First-principles data

Compound; System; Method; Remark; Stable charge state q at EF = EV (GaN) [e]; Stable defect charge state at EF = EC of GaN [e]
N vacancy with added OH near the interface of Si3N4 on the polar faces of GaN; 1.2 Å into the amorphous Si3N4 from interface 1, the Ga face, (0001), of GaN against Si3N4; r2SCAN; "one site in one model; shallow levels aren't counted; the passivant doesn't stay bonded at the defect"; 2; 0.00
a Ga vacancy with added 2 H near the interface of Al2O3 on GaN(0001); 3.4 Å into the GaN from interface 1, the Ga face, (0001), of GaN against Al2O3; HSE06; "one site in one model; shallow levels aren't counted; includes a wider rearrangement of the stack"; 5; -1